Simulation summary

Compound	Symmetry	Functional	Remark	Alloy formation enthalpy from the R-3c parent compounds In$_2$O$_3$ and Al$_2$O$_3$ [meV atom⁻¹]
InAlO$_3$	R3c	RPBE	doubtful: it includes the strain energy of another functional's geometry	57.31